DFT (r2SCAN) predicts that Ca6N3HBr2 (P-3m1) has a density of 3.25 g/cm³, an energy above competing phases of 6 meV/atom and a cohesive energy of 4.06 eV/atom.
r²SCAN+rVV10 predicts that Mg2CdZnS4 (Pmn2_1) has a density of 3.31 g/cm³, an energy above competing phases of 32 meV/atom and a cohesive energy of 3.63 eV/atom.
DFT (r2SCAN) predicts that zirconium digermanide (Cmcm) has a density of 7.17 g/cm³, an energy above competing phases of -43 meV/atom, a cohesive energy of 5.11 eV/atom and a states at Fermi level of 0.26 per eV per atom.
DFT (r2SCAN) gives SrCaSn (Pnma) a density of 3.90 g/cm³, an energy above competing phases of -36 meV/atom and a cohesive energy of 3.19 eV/atom.
DFT (r2SCAN) gives ScMnPt6 (P4/mmm) a density of 17.17 g/cm³, an energy above competing phases of 7 meV/atom, a cohesive energy of 5.98 eV/atom and a states at Fermi level of 0.80 per eV per atom.
DFT (r2SCAN) gives Li2Mg3Cl8 (C2/m) a density of 2.23 g/cm³, an energy above competing phases of 14 meV/atom and a cohesive energy of 3.56 eV/atom.
DFT (r2SCAN) predicts that bilayer calcium ruthenate (Cmc2_1) has a density of 4.97 g/cm³, an energy above competing phases of 8 meV/atom, a cohesive energy of 5.49 eV/atom and a states at Fermi level of 0.30 per eV per atom.
DFT (r2SCAN) gives Fe13Ir3 (Pm-3m) a density of 10.86 g/cm³, an energy above competing phases of 0 meV/atom, a cohesive energy of 5.26 eV/atom and a states at Fermi level of 0.36 per eV per atom.
r²SCAN+U predicts that chromium(II) orthosilicate (Fddd) has a density of 4.23 g/cm³ and an energy above competing phases of 90 meV/atom.
DFT (r2SCAN) predicts that NaSr2AlP3 (C2/m) has a density of 3.14 g/cm³, an energy above competing phases of -9 meV/atom and a cohesive energy of 3.70 eV/atom.
r²SCAN+rVV10 gives PrCoGe2 (Cmcm) a density of 7.72 g/cm³, an energy above competing phases of -20 meV/atom and a states at Fermi level of 0.39 per eV per atom.
DFT (r2SCAN) predicts that calcium phosphide (P-3m1) has a density of 2.28 g/cm³, an energy above competing phases of 16 meV/atom and a cohesive energy of 3.92 eV/atom. When Ca3P2 (phase not stated) is measured, the density is 2.51 g/cm³.